{"formula": "BaSrH2N2", "sg": "Amm2", "xc": "HSE", "remark": "doubtful: it includes the strain energy of another functional's geometry", "mixing energy relative to SrHN and BaHN in the Cmcm structure [meV/atom]": 22.80}